DFT results

1. a-Si3N4 with an areal density of 4.3 per nm² for NH2 and 4.3 per nm² for NH, dicarbonyl(cyclopentadienyl)cobalt adsorbed, 1.16 nm² surface unit cell, gas-phase pressure of 10 Pa: transition-state theory on ωB97M-V//r²SCAN+rVV10 (remark: not checked against measurements; one patch of a glass that a learned potential made; the slab has a lower form) log10 of the equilibrium fractional coverage of the molecular (non-dissociated) precursor state at 250 °C, ignoring its reactions -6.4
2. clean Ru(0001) surface, tricarbonyl(trimethylenemethane)ruthenium adsorbed on a full inhibitor layer of pentanenitrile (bound by BuCN → C5H8N* + ½ H2; 2.5 per nm²), less one molecule per cell,, 1.57 nm² surface unit cell, gas-phase pressure of 10 Pa: transition-state theory on r²SCAN+rVV10 (remark: not checked against measurements; with estimated vibrations) log10 of the equilibrium fractional coverage of the molecular (non-dissociated) precursor state at 250 °C, ignoring its reactions 0.0
3. a-HfO2 slab with 6.7 surface OH per nm², tetrakis(ethylmethylamido)hafnium adsorbed on a full inhibitor layer of acetylacetone (enol) (bound by Hacac + OH* → C5H7O2* + H2O; 3.3 per nm²), less one molecule per cell,, 1.19 nm² surface unit cell, gas-phase pressure of 10 Pa: transition-state theory on ωB97M-V//r²SCAN+rVV10 (remark: not checked against measurements; crowded by its periodic images; one patch of a glass that a learned potential made; with estimated vibrations) log10 of the equilibrium fractional coverage of the molecular (non-dissociated) precursor state at 250 °C, ignoring its reactions -6.6
4. clean W(110) surface, tricarbonyl(cycloheptatriene)molybdenum adsorbed on a full inhibitor layer of acetic acid (bound by AcOH → C2H3O2* + ½ H2; 7.4 per nm²), 1.48 nm² surface unit cell, gas-phase pressure of 10 Pa: transition-state theory on r²SCAN+rVV10 (remark: not checked against measurements; with estimated vibrations) log10 of the equilibrium fractional coverage of the molecular (non-dissociated) precursor state at 250 °C, ignoring its reactions -8.4